First-principles data

MgTa2C in R-3m, No. 166 was studied in DFT (PBEsol), where its θD from elastic constants equals 321.4 K.